Simulation summary

Within PBEsol, the (110) face of TiRhCoSn (#216) (film 4.4 angstroms in thickness) (remark: not the ground state) is found to have a net magnetic moment μ of 0.00 Bohr magnetons per atom.